hybrid DFT (HSE06) gives Cd2ZnTe3 (P3m1) (+0.5% biaxial strain in the (0001) plane) a calculated smallest direct gap of 1.541 eV, an energy relative to the unstrained cell of 0.397 meV/atom and a mean in-plane stress, positive in tension of 0.381 GPa.
DFT (PBEsol) gives monoclinic SSeSn (Cc) (remark: without LO-TO splitting) a highest zone-center phonon frequency of 334 cm⁻¹.